Relaxed structures from a DFT study of the gas-phase ligand exchange ZrF4 + SiH2Cl2 → ZrHF3 + SiHCl2F

They can include metastable forms and fragments. Learned potentials proposed many of the starting structures.

An intermediate (2 Cl, 4 F, 2 H, 1 Si and 1 Zr atoms, singlet), relaxed in ωB97X-D3(BJ):
10
pbc="F F F"
Zr 0.916 1.099 -0.23
F 0.92 1.726 -2.015
F 0.211 -1.017 -0.973
F 2.603 0.288 0.089
F 0.816 2.67 0.818
Cl -0.962 -3.074 0.478
Si -1.023 -1.032 0.161
H -2.475 -0.887 -0.015
H -1.009 0.616 -0.213
Cl 0.001 -0.389 1.9
